Simulation summary

Task: estimate the PBEsol result for rhombohedral Zr5Al2B3 [R-3m].
Answer: mean atomic volume 17 Å3/atom